Computed values

When cubic elemental tantalum (Fd3̄m) is calculated with optB88-vdW (remark: doubtful: it includes the strain energy of another functional's geometry), the energy difference ΔE with respect to the Cccm phase is 29.85 meV/atom.